Simulation summary

r2SCAN+rVV10 predicts that the ligand transfer O* + NbF5 → O-NbF4* + F*, which hands F to a top Mo atom (originally bonded to 6 O) on bare α-MoO3(010) (1.29 nm² cell) (remark: the slab may be too thin) has a F-Mo separation at the saddle point (bond formed in the reaction) of 1.93 angstrom, a Nb-O separation at the saddle point (bond formed in the reaction) of 1.97 angstrom, a Nb-F separation at the saddle point (bond broken in the reaction) of 2.71 angstrom and a lower bound on the magnitude of the transition-state imaginary frequency of 63 cm-1.